DFT results

According to r2SCAN+rVV10, tetragonal P4mm PbTiO3 (001) grown on a SrO-terminated SrRuO3(001) bottom electrode and capped with an Ir(001) top electrode, in short circuit (17 cation planes, TiO2-terminated, cubic perovskite SrRuO3 and fcc Ir electrodes strained to the film, abrupt single-domain model, P down, planes numbered from the top interface) (remark: not checked against measurements) has an average atoms-in-molecules (AIM) charge per cation in cation layer 13 of 2.29 e, an average atoms-in-molecules (AIM) charge per cation in cation layer 14 of 1.43 e, an average atoms-in-molecules (AIM) charge per cation in cation layer 15 of 2.28 e, an average atoms-in-molecules (AIM) charge per cation in cation layer 16 of 1.42 e and an average atoms-in-molecules (AIM) charge per cation in cation layer 17 of 2.26 e.